amorphous-phase InGaZnO₄, O atom (bonded to 2 In and 2 Ga at 1.86 to 2.61 Å), defect-free, quenched sample 5; r²SCAN with semicore states (remark: such values missed their lab check; a learned potential made the glass); C_Q (e²qQ/h) of ¹⁷O: 4.55 MHz